First-principles data

r²SCAN+U run on FeYO3 (space group P63cm) finished: theoretical least direct gap = 2.01 eV, theoretical band gap with spin-orbit coupling = 1.95 eV [expt.: FeYO3 (Pnma): band gap 2.6 eV (n-type electrode), band gap 2.58 eV (indirect, n-type)]
DFT-HSE06 run on GaMg2LiTe4 (space group I-42m) finished: theoretical least direct gap = 2.83 eV
DFT-r2SCAN run on B2 CoAl (space group Pm-3m) finished: net magnetic moment = 0.0 μB per atom
DFT-r2SCAN run on CaSiN2 (space group P212121), (100) facet finished: surface energy = 1.9 J/m²